Crystal	System	Functional	Remark	Energy change on moving the solute from a substitutional site in bulk Au to the segregation site [eV]
F impurity at the Sigma 11 (113) symmetric tilt boundary about [11̄0] in fcc Au	segregation site: most open Au, boundary area per solute atom = 0.71 nm²	r2SCAN	this method missed its lab check	0.09